subsurface O interstitial at the Al-terminated θ-CuAl2(001) surface, 1.4 O atoms/nm², lowest-energy site 2.15–5 Å below the surface by BEEF-vdW on rescaled rev-vdW-DF2 geometries (remark: the same calculation in rev-vdW-DF2 missed its lab check on pure metals) => E_abs (O reference: H2O(g) − H2(g), exothermic if < 0) -1.19 eV, energy referenced to oxygen adsorbed on the surface 0.83 eV
otherwise H-covered Si(001)-2×1, calculated in a cell of four dimers, reaction Cl* + H* → HCl(g) (recombinative desorption) at neighbouring atoms of two dimers in one row (Si-Cl and Si-H), 1.18 nm² cell by rev-vdW-DF2//r²SCAN+rVV10 (remark: r2SCAN+rVV10 missed its lab check on barriers; a lower path may exist; the saddle may be that of another motion) => activation energy barrier (E_a) 2.84 eV, energy barrier of the reverse surface reaction, from adsorbed products 0.01 eV, overall energy barrier including desorption (largest rise from any state to a later one) 3.10 eV
w-ZnO:Mg with Mg at 50% of cation sites, (0001) film, +2% biaxial strain, one Zn24Mg24O48 SQS, lowest-barrier unconstrained switching path found, 48 f.u. by r²SCAN+rVV10 (remark: not checked against measurements) => activation barrier for ferroelectric switching 49.2 meV per formula unit
polar orthorhombic Hf0.5Zr0.5O2 with Ti substituting for 6.25% of the cations, (001) film, equibiaxial strain 0%, one SQS realization, cell contents Hf15Zr15Ti2O64 by DFT (r2SCAN) (remark: not checked against measurements) => mean static dielectric constant at fixed strain 26.3, static dielectric constant perpendicular to the film plane at constant strain 28.2, ε_∞ (mean) 4.98, long-axis (a) static dielectric constant, strain-clamped 22.2, ε_22(0), electronic plus ionic, at fixed strain 28.6, ε_cc(0) at fixed strain, c being the polar axis 28.2
the second transition state in the aqueous cleavage of the Si-N bond of Si(OH)3-NH2 (a cluster model of silicon nitride) by water (helped by H2SO4), 3 further explicit waters, etchant at 1 mol/L, its parts already together, associative path; at this point: H transfer by ωB97M-V/SMD//B3LYP-D4 => Wiberg index of the scissile Si–N bond to the leaving group 0.44, IAO-derived charge of the silicon center 1.88 e, leaving N atom charge (IAO) -0.77 e
Mo(CH2CHCH2)4 (g) + 8 O3 (g) = Mo (s) + 12 CO2 (g) + 10 H2 (g) by rev-vdW-DF2 (remark: this method missed its lab check, putting depositions too far uphill) => electronic energy of reaction -58.34 eV, ΔG at 200 °C with each gas at 1 bar -67.73 eV, ΔG at 300 °C with each gas at 1 bar -69.38 eV, ΔG at 400 °C with each gas at 1 bar -71.05 eV
pseudomorphic Au on O-terminated TiN(111) (1 ML O at the next N positions) by rev-vdW-DF2 (remark: the same calculation in r2SCAN+rVV10 missed its lab check on wetting; an idealized termination) => formation energy per atom of monolayer 1 relative to the unstrained bulk metal (negative = wetting) 0.68 eV, per-atom energy of added monolayer 2 with the unstrained bulk metal as zero 0.15 eV, per-atom energy of added monolayer 3 with the unstrained bulk metal as zero 0.02 eV, change in surface free energy from the first ML at 0 K, with the metal chemical potential set to the bulk metal 1.40 J m⁻², average energy per atom to desorb the whole first monolayer as free atoms 2.69 eV
ion-pair production in the gas phase (e + CHF2OCH3 → CH3⁺ + CHF2O⁻ + e), parent molecule: difluoromethyl methyl ether by PBE0-D3(BJ)//ωB97X-D3(BJ) (remark: not checked against measurements) => minimum energy thermochemically required for the reaction at 0 K 10.18 eV